DFT results

Formula & System & Method & Remark & log₁₀ of the equilibrium fractional surface coverage of the undissociated molecule at 250 °C, reactions excluded \\
\hline
a-SiO$_{2}$ with an OH site density of 4.1 sites/nm² & bis(cyclopentadienyl)cobalt adsorbed on a full inhibitor layer of (dimethylamino)trimethylsilane (bound by SiMe3(NMe2) + H* → SiC3H9* + C2H7N; 2.8 per nm²), A = 1.45 nm², P = 10 Pa & transition-state theory on r2SCAN+rVV10 & not checked against measurements; one patch of a glass that a learned potential made; the slab has a lower form; with estimated vibrations & -8.0 \\